Calculations on U2Nb [P6/mmm, no. 191] with DFT-r2SCAN yield a mean atomic volume of 19.0 A^3/atom.